amorphous Al₂O₃ capacitor with TaN(001) electrodes, Al atom (bonded to 5 O at 1.82 to 2.05 Å; 3.1 Å into the amorphous Al2O3 from the electrode's outer plane) in a stack
functional: PBEsol ΔSCF on r2SCAN geometries
remark: atoms' shifts narrowly missed their lab check; one small model of the interface; the stack has a lower, rebuilt form; a final state screened by an electron from the metal, up to 1 eV under the poorly screened one; the oxide's binding energies are probably too high
Al 2p CEBE (zero at EF, scale calibrated to one measured line): 76.32 eV